When the RbAuS(100) surface (Cmcm) (film thickness 9.9 Å) is calculated with PBEsol+D3(BJ), the IP is 4.2 eV.

We ran DFT-LDA on the SnGe2S3(11-20) surface (P3m1) (film thickness 3.8 Å) and found that its IP is 5.2 eV.

When the R-diniobium pentoxide(110) surface (C2/m) (film thickness 11.0 Å) is calculated with HSE06@PBE, the IP is 7.8 eV. In experiments on Nb2O5 (phase not stated), the ionisation energy is 7.79 eV.

When the In3NP2(11-20) surface (P3m1) (film thickness 7.9 Å) is calculated with r²SCAN, the IP is 5.4 eV.

When a 2D form of Ga2SeS (P3m1) (2-layer slab) is calculated with DFT-LDA, the IP is 5.7 eV.

When the KInTe2(101) surface (I4/mcm) (film thickness 5.7 Å) is calculated with HSE06@PBE, the IP is 4.9 eV.

When the SnSi2O6(001) surface (C2/c) (film thickness 10.2 Å) is calculated with DFT-LDA, the IP is 7.4 eV.

When the (001) surface of high-temperature clinoenstatite (magnesium metasilicate) (film thickness 9.9 Å) is calculated with GGA-PBEsol, the IP is 6.2 eV.

We ran vdW-DF2 on a sheet of Nb2S5 (Pmmn) (2 layers) and found that its IP is 6.6 eV.

We ran PBE+D3 on the monoclinic caustic soda(010) surface (film thickness 5.1 Å) and found that its IP is 4.0 eV.

We ran GGA-PBEsol on the (10-10) surface of Pb6S5Se (P-3m1) (3.6 Å film) and found that its IP is 4.5 eV.

We ran DFT-LDA on a (10-10)-oriented film of trisodium bismuthide (about 9 Å thick, with lithium in place of the outermost sodium) and found that its IP is 3.3 eV.